Simulation summary

According to vdW-DF-cx, Ti3SiGe5 [C2, No. 5] (remark: doubtful: it includes the strain energy of another functional's geometry) has a ΔE_mix vs. P6222 TiSi2 and P6222 TiGe2 of 12.01 meV per atom.